{"formula": "low-density a-InGaZnO4 (ρ = 4.75 g/cm³)", "case": "In atom (bonded to 5 O; 3.66 Å from the defect) at an O vacancy holding one H (charge +1; as H on metal; the missing O was bonded to 2 In and 1 Ga; nearest metals Ga at 1.9 Å, In at 2.1 Å, In at 2.5 Å, Ga at 3.3 Å and In at 3.7 Å)", "xc": "r2SCAN", "remark": "such values missed their lab check, which had only other elements; a learned potential made the glass", "¹¹⁵In quadrupolar coupling constant C_Q [MHz]": 102, "quadrupolar asymmetry parameter ηQ": 0.23}